At the rev-vdW-DF2 level, RuH2(PF3)4 on Al-terminated RuAl(100) with 1.9 preadsorbed CH3CH(CH2)CH3 per nm² (1.61 nm² cell) (remark: an adsorbed state may be short-lived) shows a r_max(Ru–P), adsorbate-internal bonds of 2.26 angstrom, a r_max(F–P), adsorbate-internal bonds of 1.58 angstrom and a r_max(Ru–H), adsorbate-internal bonds of 1.70 angstrom.